Calculations on tantalum substituting for titanium (Ta$_{\mathrm{Ti}}$) in karrooite (magnesium dititanate) (substituted fraction x = 1/12) with GGA-PBEsol (remark: doubtful) yield a total magnetization of the cell of 0.482 μ_B and a maximum spin magnetic moment on a single atom of 0.040 μ_B.
Calculations on Se substituting for Br in Sr3AsClBr2 (P4/mmm) (1 in 8) with r²SCAN (remark: doubtful) yield a total magnetization of the cell of 0.460 μ_B and a maximum spin magnetic moment on a single atom of 0.042 μ_B.
With r²SCAN, we obtain for Fe substituting for Si in chalcopyrite CdSiAs2 (I-42d) (25% Fe) a total magnetization of the cell of 4 μ_B and a maximum spin magnetic moment on a single atom of 3.340 μ_B.
With DFT-LDA, we obtain for a neutral hydrogen interstitial defect (H$_{\mathrm{i}}$) in tetragonal Ca$_{6}$RuO$_{8}$ (I4/mmm) (periodic cell with 30 atoms) a total magnetization of the cell of 3 μ_B and a maximum spin magnetic moment on a single atom of 1.259 μ_B.
With DFT-LDA, we obtain for a neutral vacancy on the calcium sublattice (V$_{\mathrm{Ca}}$) in rhombohedral LiCaCl$_{3}$ (R3c) (periodic cell with 40 atoms) a total magnetization of the cell of 2 μ_B and a maximum spin magnetic moment on a single atom of 0.260 μ_B.
Calculations on tin substituting for tantalum (Sn$_{\mathrm{Ta}}$) in cubic double perovskite strontium aluminum tantalate (substituted fraction x = 1/4) with WC (remark: doubtful) yield a total magnetization of the cell of 0.293 μ_B and a maximum spin magnetic moment on a single atom of 0.022 μ_B.
Calculations on osmium substituting for iridium (Os$_{\mathrm{Ir}}$) (site 2 of 2) in rhombohedral Mg$_{3}$IrO$_{6}$ (R$\bar{3}$) (substituted fraction x = 1/4) with vdW-DF-C09 (remark: not the ground state; doubtful: the moment doesn't fit the electron count, so bands are partly filled on this k-mesh) yield a total magnetization of the cell of 4.271 μ_B and a maximum spin magnetic moment on a single atom of 1.110 μ_B.
Calculations on Sb substituting for S (next to 1 Be and 3 Zn) in BeCdZn2S4 (R3m) (1 in 16) with r²SCAN (remark: doubtful: the moment doesn't fit the electron count, so bands are partly filled on this k-mesh) yield a total magnetization of the cell of 0.778 μ_B and a maximum spin magnetic moment on a single atom of 0.159 μ_B.
With GGA-PBEsol, we obtain for a neutral titanium antisite on the indium site (Ti$_{\mathrm{In}}$) in tetragonal Ti$_{3}$Au$_{2}$In (P4/mmm) (periodic cell with 24 atoms) (remark: doubtful) a total magnetization of the cell of 1.655 μ_B.
With r²SCAN, we obtain for titanium substituting for scandium (Ti$_{\mathrm{Sc}}$) (site 2 of 3) in monoclinic scandia (substituted fraction x = 1/18) a total magnetization of the cell of 1 μ_B and a maximum spin magnetic moment on a single atom of 0.677 μ_B.
Calculations on a neutral vacancy on the arsenic sublattice (V$_{\mathrm{As}}$) in orthorhombic InAl$_{3}$As$_{2}$Sb$_{2}$ (Cmm2) (periodic cell with 32 atoms) with r²SCAN (remark: doubtful: the moment doesn't fit the electron count, so bands are partly filled on this k-mesh) yield a total magnetization of the cell of 0.778 μ_B and a maximum spin magnetic moment on a single atom of 0.090 μ_B.
With vdW-DF2, we obtain for a neutral Al vacancy (6-fold site) in Al2S3 (C2/m) (60-atom cell) (remark: doubtful: the moment doesn't fit the electron count, so bands are partly filled on this k-mesh) a total magnetization of the cell of 2.569 μ_B and a maximum spin magnetic moment on a single atom of 0.254 μ_B.